r2SCAN predicts that the La2CoSi3 (10-10) surface in P6/mmm (outermost layer a half layer of La, subsurface 2 Si) has a directionally averaged tensile surface stress of 0.3 N/m.
r2SCAN predicts that the Y12Ni6Sn (211) surface in Im-3 (outermost layer Y, subsurface a half layer of Y and Ni) has a directionally averaged tensile surface stress of 0.8 N/m.
r2SCAN predicts that the HoRu2SiC (100) surface in Cmcm (outermost layer HoRu2SiC, subsurface HoRu2SiC) has a directionally averaged tensile surface stress of 1.3 N/m.
r2SCAN gives the (11-2) surface of La5Nb2O12 in C2/m (ending in O over NbO4) a directionally averaged tensile surface stress of 0.8 N/m.
r2SCAN predicts that the Ni2CuZn3 (101) surface in P4/mmm (outermost layer NiZn, subsurface CuZn) has a directionally averaged tensile surface stress of 1.6 N/m.
r2SCAN predicts that the TiNiCuIn (110) surface in F-43m (outermost layer TiNiCuIn, subsurface TiNiCuIn) has a directionally averaged tensile surface stress of 2.3 N/m.
r2SCAN predicts that the Sr3In2O6 (001) surface in I4/mmm (outermost layer O, subsurface Sr) has a directionally averaged tensile surface stress of 0.6 N/m.
r2SCAN predicts that the HoFe2Ge2 (101) surface in I4/mmm (outermost layer a half layer of Ho, subsurface Fe) has a directionally averaged tensile surface stress of -0.1 N/m.
r2SCAN predicts that the (101) surface of Hf2Pd in I4/mmm (ending in half a plane of Pd over Hf) has a directionally averaged tensile surface stress of 1.5 N/m.
r2SCAN gives the (10-10) surface of YAgSn in P63mc (ending in half a plane of Y over AgSn) a directionally averaged tensile surface stress of -0.6 N/m.
r2SCAN predicts that the La4IrPtAu2 (111) surface in P2/m (outermost layer La4IrPtAu2, subsurface La4IrPtAu2) has a directionally averaged tensile surface stress of 0.7 N/m.
r2SCAN+U+rVV10 gives the alpha-MnC2O4·2H2O (001) surface (outermost layer 2 O, subsurface CH2) a directionally averaged tensile surface stress of 0.6 N/m.